{"compound": "pair of neutral Al and Pd atoms in vacuum", "system": "lowest state found, referenced to the free atoms", "method": "scalar-relativistic ωB97M-V", "remark": "not checked against measurements", "pair interaction energy at an interatomic distance of 1.1 Å [eV]": 59.89, "pair interaction energy at an interatomic distance of 1.2 Å [eV]": 36.47, "pair interaction energy at an interatomic distance of 1.3 Å [eV]": 21.94, "pair interaction energy at an interatomic distance of 1.4 Å [eV]": 12.82, "pair interaction energy at an interatomic distance of 1.5 Å [eV]": 7.020, "pair interaction energy at an interatomic distance of 1.6 Å [eV]": 3.295}